Calculated properties

1. hydroxylated (001) surface of anatase TiO2, bearing 4.7 terminal OH groups per square nanometre, reaction O-H* + InMe3 → O-InMe2* + CH4 (first ligand exchange), 1.28 nm² cell: HSE06-D3(BJ)//r2SCAN+rVV10 (remark: r2SCAN+rVV10 missed its lab check on barriers; other bonds change too) activation energy of the reverse reaction starting from the adsorbed products 1.46 eV
2. low-density a-InGaZnO4 (ρ = 5.24 g/cm³), O atom (neighbours Ga at 1.85 Å (which has 4 O), Zn at 1.94 Å (4 O), In at 2.15 Å (4 O); 2.47 Å from the defect) at an O vacancy (charge +2; the missing O was bonded to 1 In, 1 Ga and 1 Zn; nearest metals In at 2.3 Å, Zn at 2.4 Å, Ga at 2.8 Å, In at 3.1 Å and Ga at 3.4 Å): LAK with a full core hole on r2SCAN geometries (remark: such values missed their lab check; a learned potential made the glass) O K-edge XANES onset shift (same atom, with defect minus without) -0.09 eV, O K-edge absorption centroid shift relative to the same atom without the defect -0.10 eV